Computed values

Formula; Space group; Functional; Remark; Energy of mixing from Sn6S5 and Sn6Se5 in the C2/m structure [meV/atom]
monoclinic Sn6Se3S2; C2/m; r²SCAN-L; doubtful: it includes the strain energy of another functional's geometry; -5.295